Within DFT-PBEsol, S diffusion in bulk fcc Au (remark: the same calculation in r2SCAN missed its lab check) is found to have a migration barrier of the pair of substitutional S and a vacancy on Au sites of 0.69 eV and a migration barrier of the S interstitial or interstitialcy of 0.35 eV.